Zr6CuAl [I4/mmm] by DFT (r2SCAN) → unscreened plasma energy of the conduction electrons 3.78 eV, minimum unscreened ħω_p over polarizations 2.67 eV, lowest plasmon energy ħω_pl 16.12 eV, plasmonic figure of merit −ε′/ε″ at 633 nm 0.31, fraction of incident sunlight absorbed by an opaque specimen 40 %, fraction of daylight transmitted by a 10-nm-thick film 26 %
Ca2MgAu7 [P-4m2, tetragonal] by DFT (r2SCAN) → unscreened plasma energy of the conduction electrons 4.85 eV, minimum unscreened ħω_p over polarizations 4.66 eV, lowest plasmon energy ħω_pl 8.49 eV, plasmonic figure of merit −ε′/ε″ at 633 nm 0.64, fraction of incident sunlight absorbed by an opaque specimen 35 %, fraction of daylight transmitted by a 10-nm-thick film 42 %
LaRh2Cu4 [I4/mmm, tetragonal] by DFT (r2SCAN) → unscreened plasma energy of the conduction electrons 3.36 eV, lowest plasmon energy ħω_pl 10.29 eV, plasmonic figure of merit −ε′/ε″ at 633 nm 0.20, fraction of incident sunlight absorbed by an opaque specimen 39 %, fraction of daylight transmitted by a 10-nm-thick film 27 %, spectral width of the indefinite-permittivity range 0.00 eV
BaYMn2S5 [P4/mmm, tetragonal] by DFT (r2SCAN) → unscreened plasma energy of the conduction electrons 2.55 eV, minimum unscreened ħω_p over polarizations 0.13 eV, lowest plasmon energy ħω_pl 1.10 eV, onset of interband transitions 1.77 eV, width of the transparency window above the plasmon 0.68 eV, fraction of incident sunlight absorbed by an opaque specimen 72 %
Cu2Ag7 [I4/mmm, tetragonal] by DFT (r2SCAN) → unscreened plasma energy of the conduction electrons 8.75 eV, minimum unscreened ħω_p over polarizations 8.43 eV, plasmonic figure of merit −ε′/ε″ at 633 nm 9.8, fraction of incident sunlight absorbed by an opaque specimen 12 %, fraction of daylight transmitted by a 10-nm-thick film 58 %, spectral width of the indefinite-permittivity range 0.00 eV
Pd5Pt4Au [P4/mmm, tetragonal] by DFT (r2SCAN) → unscreened plasma energy of the conduction electrons 6.12 eV, minimum unscreened ħω_p over polarizations 5.21 eV, plasmonic figure of merit −ε′/ε″ at 633 nm 1.0, fraction of incident sunlight absorbed by an opaque specimen 23 %, fraction of daylight transmitted by a 10-nm-thick film 21 %, spectral width of the indefinite-permittivity range 0.00 eV
La3RhAg2 [Cmmm, orthorhombic] by DFT (r2SCAN) → unscreened plasma energy of the conduction electrons 3.52 eV, minimum unscreened ħω_p over polarizations 3.16 eV, lowest plasmon energy ħω_pl 10.85 eV, fraction of incident sunlight absorbed by an opaque specimen 43 %, fraction of daylight transmitted by a 10-nm-thick film 25 %, spectral width of the indefinite-permittivity range 0.00 eV
Ca2RhAg [P4/mmm, tetragonal] by DFT (r2SCAN) → unscreened plasma energy of the conduction electrons 4.21 eV, minimum unscreened ħω_p over polarizations 3.97 eV, lowest plasmon energy ħω_pl 10.45 eV, plasmonic figure of merit −ε′/ε″ at 633 nm 1.2, fraction of incident sunlight absorbed by an opaque specimen 30 %, fraction of daylight transmitted by a 10-nm-thick film 40 %